Simulation summary

At the ωB97X-D3(BJ) level, the abstraction reaction MoCl$_4$ + H → MoCl$_3$ + HCl in the gas phase shows an activation entropy at 298 K and 1 bar (from separated reactants, quartet path) of -89.9 J/(mol K) and a zero-point contribution to the activation enthalpy (from separated reactants, quartet path) of 11.9 kJ/mol.
According to DFT-r2SCAN, an O atom (bonded to 1 In, 1 Ga and 1 Zn; 2.40 Å from the defect) at an O vacancy (charge 0; the missing O was bonded to 1 In, 1 Ga and 1 Zn; nearest metals Zn at 1.7 Å, In at 1.7 Å, Ga at 2.8 Å, In at 3.1 Å and Ga at 3.3 Å) in InGaZnO$_4$ in a low-density amorphous state at 5.24 g/cm³ (remark: not checked against measurements; a learned potential made the glass; with the core hole its sign may differ) has an initial-state O 1s binding-energy shift (relative to its element's mean in the defect-free film) of 0.24 eV and an initial-state O 1s binding-energy shift (relative to the same atom without the defect) of 0.55 eV.
At the scalar-relativistic r²SCAN level, a pair of neutral P and Cd atoms in vacuum (lowest-lying state found, central collision (b = 0), energy in the centre-of-mass frame) (remark: not checked against measurements) shows a distance of closest approach (at 1 eV) of 1.998 Å, a distance of closest approach (at 3 eV) of 1.817 Å, a distance of closest approach (at 10 eV) of 1.566 Å, a distance of closest approach (at 30 eV) of 1.302 Å, a distance of closest approach (at 100 eV) of 1.020 Å and a distance of closest approach (at 300 eV) of 0.793 Å.
According to r²SCAN+rVV10, one N2 molecule in SiO$_2$ in non-crystalline form (at the bottleneck of one simulation cell, within a ring of 8 Si and 8 O, centered 2.04 Å from the nearest atom of the unperturbed glass, shortest contact N···O 2.59 Å) (remark: a learned potential made the glass) has a length of the hop over the barrier of 6.5 Å, a largest net move of an atom of the glass in the hop over the barrier of 0.3 Å, a barrier of that single hop from its shallower side (at coarser settings) of 0.76 eV and a barrier of that single hop from its deeper side (at coarser settings) of 1.25 eV.
According to DFT-r2SCAN, a Ge vacancy near the interface of pseudomorphic Si0.5Ge0.5 on Si(001) (3.5 Å into the Si0.5Ge0.5 from interface 1, at a site bonded to 2 Ge + 2 Si) (remark: one site in one model; a nearby site is lower; a lower state of another sort isn't counted; the same calculation in HSE06 missed its lab check) has an effective correlation energy U (charge -1) of 0.10 eV.
According to r²SCAN+rVV10, the reaction SiCl2(g) → SiCl2* (addition to dangling bonds; the Si atom bridges the two sites) at the two atoms of one dimer (bare Ge and bare Ge) on clean (001) surface of germanium with 2×1 periodicity (cell cross-section 2.56 nm² parallel to the surface) (remark: not checked against measurements; one of the step's bonds has already formed) has an adsorption energy before reaction (negative if bound) of -1.42 eV.
According to CCSD(T)//ωB97X-D3(BJ), dissociative attachment of an electron to an isolated Pt(OAc) molecule yielding OAc⁻ and atomic Pt (remark: not checked against measurements; a ground state's spin is unsure) has a thermochemical threshold energy at 0 K of -0.19 eV.
At the scalar-relativistic r²SCAN level, a pair of neutral Ru and Au atoms in vacuum (lowest-lying state found, measured from the free-atom dissociation limit) (remark: not checked against measurements) shows an interaction energy (0.4 Å apart) of 7858.1 eV, an interaction energy (0.45 Å apart) of 5460.7 eV, an interaction energy (0.5 Å apart) of 3890.7 eV, an interaction energy (0.6 Å apart) of 2129.4 eV, an interaction energy (0.7 Å apart) of 1229.2 eV and an interaction energy (0.8 Å apart) of 719.3 eV.
According to r²SCAN+rVV10, polar orthorhombic (Pca21) ZrO2 with Y on 6.25% of the cation sites and compensating vacancies on 1.56% of the O sites ((001) film at -1% biaxial strain, one quasi-random Zr30Y2O63 cell, uniform polarization reversal through the tetragonal structure) (remark: not checked against measurements) has a switching barrier of 31.8 meV per formula unit, an energy of the reversed state relative to the start, with the dopants left in place of 15.4 meV per formula unit and a spontaneous polarization (half the charge switched along c) of 50.8 μC/cm².
According to DD-r²SCAN, substitutional Na on the Zn site paired with substitutional F on the O site in wurtzite zinc(II) oxide (lowest-energy structure taken separately for each charge) (remark: not checked against measurements) has a lowest principal value of the elastic dipole (positive if it expands the crystal) (charge 0) of 6.3 eV, a middle principal value of the elastic dipole (positive if it expands the crystal) (charge 0) of 7.6 eV and a highest principal value of the elastic dipole (positive if it expands the crystal) (charge 0) of 8.2 eV.
At the HSE06 on r²SCAN geometries (VASP) level, bismuth replacing antimony at the intrinsic stacking fault on the (111) plane in InSb (indium(III) antimonide) (F$\bar{4}$3m, no. 216) (defect charge 0, its bulk site taken as zero) (remark: not checked against measurements) shows a site energy (0.5 Å from the fault's middle towards the anion face, in hexagonal stacking) of -0.003 eV and a site energy (3.3 Å from the fault's middle towards the cation face, in hexagonal stacking) of -0.006 eV.
At the PBE0-D3(BJ)//ωB97X-D3(BJ) level, the gas-phase dissociative ionization e⁻ + TiMeF → TiF + CH3⁺ + 2 e⁻ (remark: not checked against measurements) shows a thermochemical threshold energy at 0 K of 12.65 eV.